Simulation summary

Within r2SCAN+rVV10, the reaction O-SiMe2Cl* + NH3 → O-SiMe2(NH2)* + HCl (co-reactant's ligand exchange; following O-H* + SiMe2Cl2 → O-SiMe2Cl* + HCl; the grafted Si is bonded to one O of the surface) on α-cristobalite SiO2(101) with a single-silanol density of 4.9 nm⁻² (1.63 nm² surface cell) is found to have a computed gap of the thin slab with its surface states (before the step) of 6.53 eV and a computed gap of the thin slab with its surface states (after the step, with any gaseous product gone) of 5.71 eV.

The etch step (*N)2(*NH)SiF + HF(g) + NH3(g) → (*N)2SiF2 + *NH2 + NH3(g) (HF breaking the Si-N back bond (to *NH), with NH3 as the proton's relay) on a-Si3N4 with 4.3 NH2/nm² and 4.3 NH/nm² (fourfold-coordinated Si, initially 1.61 Å from F and 1.70/1.78/1.82 Å from its N neighbors, 1.70 Å bond dissociates, 1.16 nm² simulation cell) was studied in HSE06-D3(BJ)//r2SCAN+rVV10 (remark: one patch of a glass that a learned potential made; one site of one small amorphous model; other bonds change too; the saddle covers only a later part of the step; the saddle may be that of another motion; the surface is metastable, as it has a lower form), where its computed gap of the thin slab with its surface states (at the transition state) equals 4.58 eV.

The etch step (*Ge)(*Si)(*SiH)GeH + H2O(g) → (*Ge)(*Si)GeH(OH) + *SiH2 (H2O breaking the Ge-Si dimer bond) on (2×1)-reconstructed Si0.5Ge0.5(100) surface with each dimer atom terminated by one hydrogen atom (initial Ge coordination: H 1.54, Si 2.40, Si 2.46, Ge 2.44 Å, 2.46 Å bond broken, cell area 1.22 nm²) was studied in HSE06-D3(BJ)//r2SCAN+rVV10 (remark: its k-points omit Γ, so the gap may be too wide; one random arrangement of the alloy), where its computed gap of the thin slab with its surface states (before the step) equals 2.07 eV, its highest occupied level of the slab (before the step, relative to vacuum) equals -5.26 eV, its lowest unoccupied level of the slab (before the step, relative to vacuum) equals -3.19 eV, its computed gap of the thin slab with its surface states (at the transition state) equals 2.00 eV and its computed gap of the thin slab with its surface states (with the products adsorbed) equals 2.14 eV.

Within r2SCAN+rVV10, the etch step F2(g) → F (on a further Ge and a further Ge) + F (on the site's own Ge), with the surface's Ge-Ge parted (the first reaction of F2 near the Ge-Ge back bond of (*Ge)GeF3; once the site has reacted with 2 F2) on Ge(100)-(2×1), with one F on each dimer atom (1.28 nm² cell) (remark: its k-points omit Γ, so the gap may be too wide) is found to have a computed gap of the thin slab with its surface states (before the step) of 1.44 eV and a computed gap of the thin slab with its surface states (with the products adsorbed) of 1.47 eV.